Simulation summary

DFT (r2SCAN) predicts that half-Heusler TiPtSn has a shear modulus G of 63 GPa and a modulus of elasticity in tension of 166 GPa.

DFT (r2SCAN) gives KSn2P2 (space group P63/mmc) a shear modulus G of 17 GPa and a modulus of elasticity in tension of 44 GPa.

DFT (r2SCAN) gives CaEuSi₄ (space group No. 119) a shear modulus G of 47 GPa and a modulus of elasticity in tension of 114 GPa.

DFT (PBE) predicts that Na₄SiSe₂S₂ (space group No. 18) has a shear modulus G of 7.8 GPa and a modulus of elasticity in tension of 20 GPa.